Calculated properties

We ran TASK on H_i at the Si3N4/Al0.25Ga0.75N interface for both polarities of Al0.25Ga0.75N (z = 2.0 Å into the Al0.25Ga0.75N from interface 2, Al0.25Ga0.75N N face (000-1) against Si3N4, coordination 1 N (q = +1) and 3 Al (q = -1)) (remark: one site in one model; the same calculation in HSE06 missed its lab check) and found that its effective electron correlation energy, U_eff, of the defect in charge state 0 is -2.74 eV.
When the gas-phase proton-transfer reaction PtH(CH3)(CO)2 + H2 → PtH2(CO)2 + CH4 is calculated with PBE0-D3(BJ)//ωB97X-D3(BJ) (remark: the same calculation in ωB97M-V missed its lab check on transition metals' reaction enthalpies), the molar reaction enthalpy Δ_rH at T = 298 K is -66.4 kJ mol⁻¹.
When the formation of Mo5Si3(s) + 3 CH3NCH2(g) + 30 CO(g) + 6 H2(g) from 5 Mo(CO)6(g) + 3 SiH3N(CH3)2(g) is calculated with RPBE//rev-vdW-DF2 (remark: this method missed its lab check, putting depositions too far uphill), the electronic energy of reaction is 23.22 eV, the reaction free energy ΔG(T = 200 °C, p_i = 1 bar for each gas) is 0.35 eV, the reaction free energy ΔG(T = 300 °C, p_i = 1 bar for each gas) is -3.93 eV and the reaction free energy ΔG(T = 400 °C, p_i = 1 bar for each gas) is -8.16 eV.
When gaseous RuI2(CO) (name: carbonyldiiodoruthenium) is calculated with G0W0@ωB97X-D3(BJ)//ωB97X-D3(BJ) (remark: not checked against measurements), the binding energy of occupied level 1 counted down from the HOMO, degenerate levels counted once is 8.7 eV, the binding energy of occupied level 2 counted down from the HOMO, degenerate levels counted once is 9.1 eV, the binding energy of occupied level 3 counted down from the HOMO, degenerate levels counted once is 9.6 eV, the binding energy of occupied level 4 counted down from the HOMO, degenerate levels counted once is 10.1 eV, the binding energy of occupied level 5 counted down from the HOMO, degenerate levels counted once is 10.3 eV and the binding energy of occupied level 6 counted down from the HOMO, degenerate levels counted once is 10.3 eV.
We ran TASK on vacant O site near the boundary between non-crystalline Y2O3 and non-crystalline SiO2 (interface 1, depth 5.3 Å into a-Y2O3, 3 yttrium neighbors) (remark: one site in one model; the same calculation in HSE06 missed its lab check) and found that its trap energy E_T − E_V for the +1/0 transition, with respect to the a-Y2O3 valence band is 3.94 eV.
We ran RPBE//rev-vdW-DF2 on the reaction Ru(C2H5)Cp(CO)2* → Ru(C2H5)(CO)2* + (Cp)* on Ru(10-15) precovered with 11.8 H per nm² (1.69 nm² cell) (remark: the barrier may be too high, as the path starts above the reactants' lowest state; DFT didn't follow the whole path; the reactant is unbound in this method, so this means little) and found that its activation energy (E_a) relative to the adsorbed reactant state is 1.20 eV.
We ran r2SCAN-D4/SMD//B3LYP-D4 on HF2⁻-mediated Si–Ge bond scission in the SiGe model cluster SiH2(GeH3)-GeH3 in water (explicit solvation by 6 further H2O, 1 mol dm⁻³ etchant, by an associative mechanism) (remark: this method missed its lab check; rough, as its top isn't a saddle; ωB97M-V's barriers for Ge and SiGe are far above those from measured etch rates) and found that its free energy of activation ΔG_act (25 °C, max. rise from reactants or any prior minimum) is 90.2 kJ mol⁻¹ and its log10 of the Eyring rate constant per bond (s⁻¹) at 25 °C and 1 M etchant is -3.0.
When the band of the Si-H stretch of SiH bonded to Ge and two Si (one mode per cell) at the reacting site after the step B2H6(g) → BH3* + BH3(g) (at two bonded surface atoms (bare Ge and bare Ge)) on (110)-oriented silicon with hydrogen surface termination outside the reaction site (A_cell = 1.3 nm²) is calculated with r2SCAN+rVV10 (remark: not checked against measurements; the product may have lower forms), the IR intensity per cell from the dynamic dipole normal to the surface is 7.3 km/mol.
We ran RPBE//r2SCAN+rVV10 on the reaction SiH2Cl2(g) → SiH2Cl* + Cl* (dissociative adsorption; SiH2Cl goes to the Ge atom and Cl to the B atom) at the two atoms of one dimer (bare Ge and bare B) on otherwise H-passivated Ge(001)-2×1 surface (lateral cell area of 2.56 nm²) (remark: not checked against measurements; its electronic state is in doubt) and found that its reaction energy relative to the separated reactants is -0.67 eV.
We ran BEEF-vdW on rev-vdW-DF2 geometries on an ordered monolayer of the phosphonic acid C12H24F3O3P (R-PO(OH)2 → RPO3H* + H*, R = 12,12,12-trifluorododecyl, H* on a surface anion) on uncovered (110) surface of TiO2 with the rutile structure (Γ = 2.61 molecules nm⁻², 1/cell) (remark: this kind of calculation missed its lab check; sensitive to the slab's thickness; such changes were mostly too negative) and found that its work function change upon coating (vacuum level shift, no band bending) is -0.82 eV.
We ran BEEF-vdW on rev-vdW-DF2 geometries on an ordered monolayer of the carboxylic acid C13H10O2 (R-COOH → RCOO* + ½ H2, R = biphenyl-4-yl) on bare (111)-oriented aluminum surface (Γ = 3.63 molecules nm⁻², 1/cell) (remark: not checked against measurements; a thicker slab binds a little more weakly) and found that its ΔE_rxn per molecule (vs uncoated surface + gas, negative if favourable) is -2.08 eV.
We ran r²SCAN on an O atom (bonded to 2 In and 1 Zn; 3.73 Å from the defect) at an O vacancy holding two H (charge +2; as one H on metal and a hydroxyl; the missing O was bonded to 4 In; nearest metals In at 2.1 Å, In at 2.3 Å, In at 2.5 Å, In at 2.6 Å and Ga at 3.3 Å) in amorphous 4:1:1 indium-gallium-zinc oxide (remark: not checked against measurements; a learned potential made the glass; without the cell's charged background, about 0.2 eV higher per unit of positive charge; with the core hole its sign may differ) and found that its O 1s XPS binding energy shift (initial-state approximation) referenced to the mean of all O sites in the defect-free film is 0.23 eV and its initial-state O 1s core-level binding energy shift relative to the same atom in the defect-free structure is 0.11 eV.
When interstitial Ru in galena (PbS) (Fm-3m) is calculated with r2SCAN+rVV10 (remark: the spin is unsure; a lower state may be missing), the number of unpaired electrons (q = +3) is 1 and the on-site magnetic moment of Ru in the +3 charge state, integrated over the PAW sphere is 0.65 μ_B.
When the band of the S-C stretch of CH2 bonded to C and S (one mode per cell) at the reacting site after the step EtSH → SEt* + H* (EtSH dissociates at a bond to H) on Mo(110) with no preadsorbed species (A_cell = 1.1 nm²) is calculated with rev-vdW-DF2 (remark: such values missed their lab check in r2SCAN+rVV10; the product may have lower forms), the harmonic frequency ω is 580 cm⁻¹.
When the complex formed by Al incorporated on the La sublattice and Ge incorporated on the La sublattice (Al_La–Ge_La) in A-type La2O3 (charge -1, C1 but nearly Cs symmetry, local vibrational mode: the highest of 4, mainly a stretch of O-Al) is calculated with r²SCAN (remark: its lab check passed, but had no case like this), the harmonic frequency ω is 718 cm⁻¹ and the ¹⁸O-labelled mode wavenumber in the harmonic approximation (label replacing one ¹⁶O at 1.77 Å from the Al of the defect) is 699 cm⁻¹.
When an unsupported (001) nanosheet comprising 6 cationic layers of orthorhombic Pca21-Hf0.5Zr0.5O2 (P along c, Hf/Zr alternating planes, 1×2, +P face capped with 2 OH⁻ and −P face with 2 H⁺, 1×Zn_Hf and 1×V_O per 53 Å² cell, dopants in the topmost cation layer at the OH⁻-capped +P face) is calculated with r2SCAN+rVV10 (remark: this method missed its lab check; the doped film is only metastable; the doped film is only metastable with the dopants in the middle; includes a rearrangement of a face with the dopants in the middle), the segregation energy from the film center, negative if favorable is -0.910 eV per Zn.
We ran rev-vdW-DF2 on AlH(CH3)2* dissociation to Al(CH3)2* and H* on the Al/Ir-terminated IrAl(110) surface at a preadsorbed CH3 coverage of 7.8 nm⁻² (lateral cell area: 1.02 nm²) (remark: the surface itself rearranges; the layer rearranges into a higher form than its reference, and a lower one may exist) and found that its length of the breaking Al-H bond in the transition state is 2.46 Å, its TS imaginary mode frequency with a frozen slab (absolute value) is 456 cm⁻¹, its net adsorbate charge at the transition state from Bader analysis is 0.74 e and its ZPVE correction to the forward barrier height is 0.03 eV.
When an O atom (bonded to 1 In and 2 Ga at 1.82 to 2.15 Å) in amorphous In-Ga mixed oxide with a molar In-to-Ga ratio of 1:1 (quenched structure 5, no defects) is calculated with r2SCAN with semicore states (remark: such values missed their lab check; a learned potential made the glass), the ¹⁷O C_Q is 5.16 MHz.
When La on Si's site in NbSi2 (P6222) (rich limits set by the pure elements or spontaneous vacancies, ignoring other compounds) is calculated with optB86b-vdW on r2SCAN geometries (remark: not checked against measurements), the heat of solution of bulk lanthanum at the Nb-rich limit is 3.26 eV and the heat of solution of bulk lanthanum at the Si-rich limit is 4.06 eV.
When Cu incorporated on the Zr sublattice (Cu_Zr) in zircon-type ZrSiO4 is calculated with HSE06, the d_NN(Cu–O) at q = +1 is 1.91 Å, the Cu displacement from the ideal lattice site, charge state +1 is 0.46 Å, the d_NN(Cu–O) at q = -1 is 1.98 Å, the Cu displacement from the ideal lattice site, charge state -1 is 0.42 Å, the d_NN(Cu–O) at q = -2 is 2.07 Å and the Cu displacement from the ideal lattice site, charge state -2 is 0.12 Å.
When polar orthorhombic (Pca21) HfO2 with S on 1.56% of the anion sites (fully relaxed Hf32O63S supercell) is calculated with HSE06 (remark: not checked against measurements), the bulk modulus K (VRH) is 214 GPa and the Hill-averaged shear modulus is 115 GPa.
We ran r2SCAN on r2SCAN+rVV10 geometries on an N atom (bonded to 2 C and Si, and to Si of the surface) of intact adsorbed SiH2(NEt2)2 on surface of dried amorphous SiO2, with exposed Si atoms under strain and 1.4 free OH per square nanometre (surface coverage 0.69 nm⁻²) (remark: one small patch, and a learned potential made the glass; the surface is metastable, as it has a lower form; at best metastable, as a reacted form is lower) and found that its ground-state q_Bader(N) is -1.57 e, its net Bader charge of the core-ionized nitrogen atom, core-hole charge included is -1.37 e and its gain in QTAIM electron population of the adsorbate due to the core hole (exaggerates the charge transfer) is 0.15.
When diffusion of the Rh vacancy along the Σ3 (111)[1-10] symmetric tilt grain boundary in CsCl-type RhAl is calculated with PBEsol (remark: not checked against measurements), the E_segr vs the same defect in bulk RhAl (<0 = bound) is -0.11 eV.
When a Ga atom (bonded to 4 O at 1.84 to 1.91 Å) in amorphous In-Ga-Zn oxide (In:Ga:Zn = 2:1:3) (defect-free, quenched sample 3) is calculated with LAK on r2SCAN geometries (remark: such values missed their lab check; a learned potential made the glass), the ⁷¹Ga quadrupolar coupling constant C_Q is 13.5 MHz.